Simulation summary

Task: estimate the r²SCAN+rVV10 result for a T-phase (P42/nmc) Hf0.5Zr0.5O2 (101) film with 6 layers of metal ions and vacuum on both sides (indexed on a 3.6 × 3.6 × 5.2 Å cell, Hf and Zr in alternate planes, bare, doped with 1 Sr for Hf and 1 O vacancy per 45 Å² cell, dopants in the second cation layer) (remark: not checked against measurements; the doped film is only metastable).
Answer: mean Sr ECoN 7.8, average bond length d_avg at the Sr site 2.464 Å, average atoms-in-molecules (AIM) charge on strontium 1.60 e, smallest separation between strontium and a vacant oxygen site 4.02 Å and average change in bond vectors far from the dopants 0.03 Å